{"compound": "clean Cu(111)", "system": "bis(ethylcyclopentadienyl)ruthenium adsorbed on a full inhibitor layer of isopropanol (bound by iPrOH → C3H7O* + ½ H2; 3.4 per nm²), less one molecule per cell,, lateral cell area: 1.48 nm²", "method": "optB88-vdW//r2SCAN+rVV10", "remark": "not checked against measurements", "molecular E_ads, negative for exothermic adsorption [eV]": -1.14}
{"compound": "non-crystalline HfO₂ with an areal fluorine density of 6.7 atoms nm⁻²", "system": "Mo(CO)6 adsorbed, lateral cell area: 1.19 nm²", "method": "optB88-vdW//r2SCAN+rVV10", "remark": "not checked against measurements; includes a rearrangement of the surface; one patch of a glass that a learned potential made; the slab has a lower form", "molecular E_ads, negative for exothermic adsorption [eV]": -0.93}
{"compound": "clean TiN(100) surface", "system": "Mo(CO)6 adsorbed on a full inhibitor layer of methanethiol (bound by MeSH → CH3S* + ½ H2; 6.2 per nm²), lateral cell area: 1.78 nm²", "method": "r2SCAN+rVV10", "remark": "not checked against measurements", "molecular E_ads, negative for exothermic adsorption [eV]": -0.42}
{"compound": "wurtzite CoO(0001) with 5.7 bridging OH per nm² (a model of native cobalt oxide)", "system": "bis(dimethylamino)dimethylsilane adsorbed, lateral cell area: 1.40 nm²", "method": "optB88-vdW//r2SCAN+rVV10", "remark": "not checked against measurements; includes a rearrangement of the surface; this method nearly closes the oxide's gap", "molecular E_ads, negative for exothermic adsorption [eV]": -0.97}
{"compound": "bare Mo(110)", "system": "MoCl5 adsorbed on a full inhibitor layer of CF3C2H4SH (bound by CF3C2H4SH → C3H4SF3* + ½ H2; 5.9 per nm²), 1.54 nm² cell", "method": "optB88-vdW//r2SCAN+rVV10", "remark": "not checked against measurements", "molecular E_ads, negative for exothermic adsorption [eV]": -0.57}
{"compound": "amorphous Si3N4 with 4.3 NH2 and 4.3 NH per nm²", "system": "tricarbonyl(trimethylenemethane)ruthenium adsorbed on a full inhibitor layer of 1,2-ethanedithiol (bound by ethanedithiol + NH2* → C2H5S2* + NH3; 3.4 per nm²), less one molecule per cell,, 1.16 nm² cell", "method": "optB88-vdW//r2SCAN+rVV10", "remark": "not checked against measurements; one patch of a glass that a learned potential made; the reference layer relaxed to a lower form; the slab has a lower form", "molecular E_ads, negative for exothermic adsorption [eV]": -0.98}
{"compound": "bare c-TaN(100) (distorted)", "system": "HfCl4 adsorbed on a full inhibitor layer of bis(dimethylamino)dimethylsilane (bound by SiMe2(NMe2)2 → SiC4H12N* + C2H6N*; 1.3 per nm²), lateral cell area: 1.54 nm²", "method": "rev-vdW-DF2//r2SCAN+rVV10", "remark": "not checked against measurements; its electronic state is in doubt; the ideal slab's distortion is peculiar to this cell", "molecular E_ads, negative for exothermic adsorption [eV]": -1.31}
{"compound": "hydroxylated monoclinic ZrO₂(-111) facet bearing 4.5 bridging OH groups per square nanometer", "system": "tetrakis(dimethylamido)zirconium adsorbed on a full inhibitor layer of acetylacetone (enol) (bound by Hacac + OH* → C5H7O2* + H2O; 3.0 per nm²), lateral cell area: 1.33 nm²", "method": "HSE06-D3(BJ)//r2SCAN+rVV10", "remark": "not checked against measurements", "molecular E_ads, negative for exothermic adsorption [eV]": -0.70}
{"compound": "bare (001) face of TiSi₂ in the C54 structure (Strukturbericht notation)", "system": "methoxo(methyl)bis(methylcyclopentadienyl)hafnium adsorbed, lateral cell area: 1.57 nm²", "method": "rev-vdW-DF2//r2SCAN+rVV10", "remark": "not checked against measurements; a lower, reacted state exists; the slab has a lower form", "molecular E_ads, negative for exothermic adsorption [eV]": -1.71}
{"compound": "hydroxylated w-ZnO(0001) with 5.6 bridging OH nm⁻²", "system": "MoCl5 adsorbed on a full inhibitor layer of (dimethylamino)trimethylsilane (bound by SiMe3(NMe2) + H* → SiC3H9* + C2H7N; 2.8 per nm²), less one molecule per cell,, lateral cell area: 1.44 nm²", "method": "r2SCAN+rVV10", "remark": "not checked against measurements; includes a rearrangement of the surface; the polar slab has an unscreened field", "molecular E_ads, negative for exothermic adsorption [eV]": -4.09}
{"compound": "clean Ru(0001)", "system": "dimethylbis(methylcyclopentadienyl)hafnium adsorbed on a full inhibitor layer of aniline (bound by aniline → C6H6N* + ½ H2; 1.9 per nm²), lateral cell area: 1.57 nm²", "method": "rev-vdW-DF2//r2SCAN+rVV10", "remark": "not checked against measurements", "molecular E_ads, negative for exothermic adsorption [eV]": -0.83}
{"compound": "a-SiO₂ slab with 4.1 surface OH per nm²", "system": "HfCl4 adsorbed on a full inhibitor layer of octylphosphonic acid (bound by OctPO3H2 + OH* → PC8H18O3* + H2O; 4.1 per nm²), less one molecule per cell,, lateral cell area: 1.45 nm²", "method": "rev-vdW-DF2//r2SCAN+rVV10", "remark": "not checked against measurements; it binds more strongly between the inhibitors; one patch of a glass that a learned potential made; the reference layer relaxed to a lower form; the slab has a lower form", "molecular E_ads, negative for exothermic adsorption [eV]": -0.56}
{"compound": "amorphous WO3 with 4.1 OH per nm² (a model of tungsten's native oxide), carrying the product of Mo(C6H6)2 → Mo(C6H6)* + C6H6", "system": "H2 adsorbed, lateral cell area: 1.46 nm²", "method": "HSE06-D3(BJ)//r2SCAN+rVV10", "remark": "not checked against measurements; one patch of a glass that a learned potential made; the precursor's own reaction is doubtful", "molecular E_ads, negative for exothermic adsorption [eV]": -0.12}
{"compound": "amorphous Al2O3 with 7.2 OH per nm²", "system": "MoO2Cl2 adsorbed on a full inhibitor layer of pinacolborane (bound by HBpin + H* → BC6H12O2* + H2; 2.7 per nm²), less one molecule per cell,, 1.11 nm² cell", "method": "rev-vdW-DF2//r2SCAN+rVV10", "remark": "not checked against measurements; includes a rearrangement of the surface; one patch of a glass that a learned potential made; the slab has a lower form", "molecular E_ads, negative for exothermic adsorption [eV]": -1.15}
{"compound": "disordered RuO₂ adlayer on Ru(0001) with surface OH coverage of 3.8 per nm² (model of native RuOx on Ru)", "system": "bis(ethylcyclopentadienyl)ruthenium adsorbed on a full inhibitor layer of pyridine (bound by pyridine → pyridine*; 1.9 per nm²), less one molecule per cell,, lateral cell area: 1.57 nm²", "method": "optB88-vdW//r2SCAN+rVV10", "remark": "not checked against measurements; its electronic state is in doubt; one patch of a glass that a learned potential made", "molecular E_ads, negative for exothermic adsorption [eV]": -1.67}
{"compound": "clean W(110)", "system": "H2 adsorbed on a full inhibitor layer of HCOOH (bound by HCOOH → CHO2* + ½ H2; 7.4 per nm²), lateral cell area: 1.48 nm²", "method": "r2SCAN+rVV10", "remark": "this method missed its lab check on layers' densities and losses", "molecular E_ads, negative for exothermic adsorption [eV]": -0.10}